## Cs2LiPO4 (Cmc21), Na substituting for Li, 1 in 4
r2SCAN+D3(BJ)-ATM results
remark: doubtful: it includes the strain energy of another functional's geometry
ΔE_sub: 0.86 eV